Computed values

formula, case, functional, remark, "IP (bulk VBM, higher-vacuum-level side) [eV]", ionization energy (IE) from the bulk VBM to the lower of the two faces' vacuum levels [eV]
unsupported (010) nanosheet comprising 6 cationic layers of orthorhombic Pca21-Hf0.5Zr0.5O2, "P ∥ c, alternating Hf/Zr planes, 3 H2O(ads)/27 Å² on each face", one-shot HSE06 on r2SCAN+rVV10 orbitals and geometries, this method missed its lab check; some molecules are loosely bound and turn easily; sensitive to the arrangement of H; the k-mesh can miss a band edge, 7.16, 7.10